{"formula": "a free-standing (111) film of 6 cation layers cut from polar orthorhombic (Pca21) Hf0.5Zr0.5O2", "case": "polar axis c, Hf and Zr in alternate planes, with 1 × (OH⁻ added on the positive face and H⁺ added on the negative face) per 45 Å² cell", "xc": "r2SCAN+rVV10", "remark": "the same calculation in HSE06 missed its lab check; sensitive to the arrangement of H; the k-mesh can miss a band edge", "ionisation potential from the bulk valence band maximum at the positively polarised face [eV]": 7.03, "ionization energy from the bulk VBM at the negative polar surface [eV]": 6.39}